DFT results

[SevenNet-l3i5 (machine-learned potential)] monoclinic IrRhSi2 (iridium rhodium silicide) (space group P21/m), +1% (010) biaxial strain, out-of-plane dimension fixed: energy relative to the unstrained cell = 4.525 meV/atom, mean in-plane stress, positive in tension = 5.006 GPa